{"compound": "ordered AgGaTe0.5S1.5", "space_group": "No. 5", "method": "GGA-PBEsol", "harmonic average of the effective mass of holes over crystal directions [m₀]": 0.247, "arithmetic mean of the Voigt and Reuss shear moduli [GPa]": 19.20, "aggregate Young's modulus Y (VRH) [GPa]": 52.32, "Γ-point frequency of the computational cell's topmost phonon branch [cm⁻¹]": 336.8, "mixing energy relative to AgGaS2 and AgGaTe2 in the I-42d structure [meV atom⁻¹]": 24.53, "ν (Hill average)": 0.362}
{"compound": "ScTeBr", "space_group": "No. 12", "method": "BEEF-vdW", "harmonic average of the effective mass of holes over crystal directions [m₀]": 0.702}
{"compound": "ordered In0.125Al0.875As0.625Sb0.375", "space_group": "No. 160", "method": "r2SCAN meta-GGA", "harmonic average of the effective mass of holes over crystal directions [m₀]": 0.232}
{"compound": "PbCd4Se5", "space_group": "No. 82", "method": "HLE17", "remark": "doubtful", "harmonic average of the effective mass of holes over crystal directions [m₀]": 1.414}
{"compound": "OsRuP4", "space_group": "No. 10", "method": "GGA-PBEsol", "harmonic average of the effective mass of holes over crystal directions [m₀]": 0.372, "arithmetic mean of the Voigt and Reuss shear moduli [GPa]": 155.9, "aggregate Young's modulus Y (VRH) [GPa]": 377.8, "ν (Hill average)": 0.212, "polycrystalline longitudinal sound velocity [km/s]": 7.323}
{"compound": "LiCuGa2Se3S", "space_group": "P1", "method": "GGA-PBEsol", "harmonic average of the effective mass of holes over crystal directions [m₀]": 0.388, "arithmetic mean of the Voigt and Reuss shear moduli [GPa]": 24.70, "aggregate Young's modulus Y (VRH) [GPa]": 64.62, "Γ-point frequency of the computational cell's topmost phonon branch [cm⁻¹]": 408.4, "mixing energy relative to LiCuGa2Se4 and LiCuGa2S4 in the I-4 structure [meV atom⁻¹]": 2.503, "ν (Hill average)": 0.308}
{"compound": "Ag4Br3I", "space_group": "I-42m", "method": "DFT-LDA", "harmonic average of the effective mass of holes over crystal directions [m₀]": 0.384, "arithmetic mean of the Voigt and Reuss shear moduli [GPa]": 4.15, "aggregate Young's modulus Y (VRH) [GPa]": 12.04, "elastic stiffness c11 [GPa]": 43.81, "elastic stiffness c12 [GPa]": 39.91, "elastic stiffness c13 [GPa]": 39.94}
{"compound": "BeZn5S6", "space_group": "No. 156", "method": "GGA-PBEsol", "harmonic average of the effective mass of holes over crystal directions [m₀]": 0.478, "arithmetic mean of the Voigt and Reuss shear moduli [GPa]": 36.27, "aggregate Young's modulus Y (VRH) [GPa]": 94.64, "elastic stiffness c11 [GPa]": 128.5, "elastic stiffness c12 [GPa]": 59.03}